Computed values

According to HISS, an O vacancy with added N near the interface of amorphous ZrO2 on amorphous Al2O3 (0.1 Å into the amorphous Al2O3 from interface 1) (remark: one site in one model; a metastable level in HSE06; the same calculation in HSE06 missed its lab check) has a thermodynamic transition level ε(+1/0) relative to the valence band maximum of amorphous ZrO2 of 3.35 eV.